Simulation summary

## amorphous HfO2 with 6.7 OH groups/nm², surface Hf atom (bonded to 6 O, and to O of the adsorbate; 3.3 Å below the adsorbate-free surface's top heavy atom) beside intact adsorbed EtOH, surface coverage 0.84 nm⁻²
HSE06 ΔSCF on r2SCAN+rVV10 geometries results
remark: its lab check passed, but had no case like this; one small patch, and a learned potential made the glass; its calibration, in a metal, may not carry over; less sure for a transition metal in a compound
core-level Hf 4f7/2 binding energy (from the vacuum level of the adsorbate-free surface, calibrated to one measured line): 20.80 eV